Calculated properties

Within rSCAN, Co (Im-3m) (remark: doubtful: it includes the strain energy of another functional's geometry) is found to have a relative energy E_rel (reference: Pm3̄n structure) of -80.21 meV per atom.

Within RPA@r²SCAN, hcp Al (P63/mmc) is found to have a relative energy E_rel (reference: Pm3̄n structure) of -50.83 meV per atom.